At the r²SCAN level, Ti2WSi2 in P4/mbm shows a ΔH_f of -0.7 eV per atom.
According to optB88-vdW, Ca₃Ni₇Si₂ in R3̄m, #166 (remark: doubtful: it includes the strain energy of another functional's geometry) has a ΔH_f of -0.5 eV per atom.
At the rev-vdW-DF2 level, an atomically thin sheet of Hf₃SnSe₈ in P2/m, #10 (layer number N = 1) (remark: doubtful: it includes the strain energy of another functional's geometry) shows a ΔH_f of -1.0 eV per atom.
According to HSE, Hf₂TiCrN₄ in I4̄m2, #119 (remark: doubtful: it includes the strain energy of another functional's geometry) has a ΔH_f of -1.5 eV per atom.
According to r²SCAN, Co₂Os₂Ga in Cm, #8 has a ΔH_f of 0.2 eV per atom.
At the r2SCAN+D3(BJ) level, an atomically thin sheet of Hf₂SiAsTe₂ in P4̄m2, #115 (layer number N = 1) shows a ΔH_f of -0.8 eV per atom.
According to HSE, Ba₃LaO₄ in I4/mmm, #139 (remark: doubtful: it includes the strain energy of another functional's geometry) has a ΔH_f of -2.6 eV per atom.
According to r²SCAN, TiNb₅Co₄Ni₂ in Imm2, #44 has a ΔH_f of -0.1 eV per atom.
According to r²SCAN, YMn3Al4O12 in Im-3 (remark: not the ground state) has a ΔH_f of -2.9 eV per atom.
According to rev-vdW-DF2, an atomically thin sheet of HfNbSnS₆ in P312, #149 (layer number N = 1) has a ΔH_f of -1.0 eV per atom.
At the HSE level, NaFeP in P4/nmm, #129 (remark: doubtful: it includes the strain energy of another functional's geometry) shows a ΔH_f of 0.0 eV per atom.
At the GGA-PBEsol level, PbCdSn₂Te₂Se₂ in Pmmm, #47 shows a ΔH_f of -0.3 eV per atom.
According to GGA-PBEsol, CaZnSn in F4̄3m, #216 has a ΔH_f of -0.5 eV per atom.
According to r2SCAN+SOC, La2PdAl6 in P-3m1 (remark: doubtful: it includes the strain energy of another functional's geometry) has a ΔH_f of -0.5 eV per atom.
At the r2SCAN+SOC level, MgY₆Ru₅ in Immm, #71 (remark: doubtful: it includes the strain energy of another functional's geometry) shows a ΔH_f of -0.3 eV per atom.
According to r²SCAN, Ti₆CoRu₇Al₂ in C2, #5 has a ΔH_f of -0.8 eV per atom.
At the rMS-RPBEl level, La₈SbPTe₆ in C2/m, #12 (remark: doubtful: it includes the strain energy of another functional's geometry) shows a ΔH_f of -1.6 eV per atom.
At the PBEsol+D3(BJ) level, K₂CdGeSeS₃ in Cm, #8 (remark: doubtful: it includes the strain energy of another functional's geometry) shows a ΔH_f of -1.0 eV per atom.
At the HSE level, TiCu₂Ni₃ in Imm2, #44 shows a ΔH_f of 0.0 eV per atom.
At the GGA-PBEsol level, Ir₂PdGa₃ in P4/mmm, #123 shows a ΔH_f of -0.5 eV per atom.
According to rVV10, Hf₃Ti₂Se₁₀ in C2/m, #12 has a ΔH_f of -1.2 eV per atom.
At the DFT-LDA level, Cu₂SiSe₃ in Cc, #9 (remark: doubtful: it includes the strain energy of another functional's geometry) shows a ΔH_f of -0.2 eV per atom.
At the HSE level, Cs₂UI₂Br₄ in I4/mmm, #139 (remark: doubtful: it includes the strain energy of another functional's geometry) shows a ΔH_f of -1.8 eV per atom.
According to PET-OMAD-S (machine-learned potential), Pb₆SeS₃Te₂ in C2, #5 has a ΔH_f of -0.5 eV per atom.